{"formula": "(10-10) R8 Ge surface", "case": "hydrogen-terminated film, 3.6 Å thick", "xc": "PET-MAD-S 1.6 (machine-learned potential)", "surface formation energy with respect to the bulk and H2 molecules [J m⁻²]": 0.324}
{"formula": "(11-20) SnGe surface", "sg": "P3m1, No. 156", "case": "hydrogen-terminated film, 6.5 Å thick", "xc": "PET-MAD-S 1.6 (machine-learned potential)", "surface formation energy with respect to the bulk and H2 molecules [J m⁻²]": 0.431}
{"formula": "(100) SnSiGe2 surface", "sg": "Pmn2_1, No. 31", "case": "hydrogen-terminated film, 6.2 Å thick", "xc": "MACE-MPA-0 (machine-learned potential)", "surface formation energy with respect to the bulk and H2 molecules [J m⁻²]": 0.250}
{"formula": "Sn2SiGe3", "sg": "Cm", "case": "(010) surface, 8.4 Å film, hydrogen-capped", "xc": "SevenNet-l3i5 (machine-learned potential)", "surface formation energy with respect to the bulk and H2 molecules [J m⁻²]": 0.533}